Calculated properties

formula, symmetry, case, experiment, functional, remark, surface energy γ [J m⁻²]
Cu3Sn (0001), "P6_3/mmc, #194", 4.2 Å thick layer, -, r2SCAN, -, 1.06
NbWMoSi6 (100), "Fmm2, #42", 4.6 Å thick layer, -, PET-OMAD-S (machine-learned potential), -, 2.12
beta-gold monoselenide (010), -, 7.5 Å thick layer, -, PET-OMAD-S (machine-learned potential), -, 0.85
Zr6CN5 (100), "C2/m, #12", 14.7 Å thick layer, -, SevenNet-0 (machine-learned potential), -, 2.03
C49 hafnium disilicide (001), "Cmcm, #63", 5.5 Å thick layer, -, PBE, doubtful: it includes the strain energy of another functional's geometry, 1.65
WMo (010), "Cmmm, #65", 11.2 Å thick layer, -, PBE, -, 3.03
WMoN2 (11-20), "P3m1, #156", 7.0 Å thick layer, -, PBE, doubtful: it includes the strain energy of another functional's geometry, 2.43
TaNbC2 (110), "P4/mmm, #123", 4.5 Å thick layer, -, PBEsol, -, 1.95
TaSi3C4 (11-20), "P3m1, #156", 7.9 Å thick layer, -, SevenNet-0 (machine-learned potential), -, 2.27
B2 FeCo (110), -, 9.9 Å thick layer, -, PET-OMat-S (machine-learned potential), -, 2.31
alpha-Zr, P63/mmc, "(10-10) surface, 8.3 Å film", "Zr (α (hcp), P63/mmc): mean surface energy = 1.9 J/m²", EAM (force field), -, 1.54
α-germanium telluride (11-20), "R3m, #160", 6.3 Å thick layer, -, SevenNet-0 (machine-learned potential), -, 0.33
CuAgBr2 (11-20), "R3m, #160", 6.1 Å thick layer, -, PET-OMat-S (machine-learned potential), -, 0.00
sodium chloride (110), -, 14.1 Å thick layer, NaCl (Fm-3m): surface energy = 0.3 J/m² (experimental), PBE+rVV10L, doubtful: it includes the strain energy of another functional's geometry, 0.41
Al5P3As2 (100), "Imm2, #44", 7.9 Å thick layer, -, PET-OMat-S (machine-learned potential), -, 0.80
orthorhombic dinickel germanide (010), -, 5.7 Å thick layer, -, r2SCAN, doubtful: it includes the strain energy of another functional's geometry, 1.73